r2SCAN gives Sc2GaN3 (P3m1) (on the lattice of In2GaN3) a wavenumber of the lowest-lying optical phonon at the Brillouin zone centre (negative if imaginary) of 101.5 1/cm.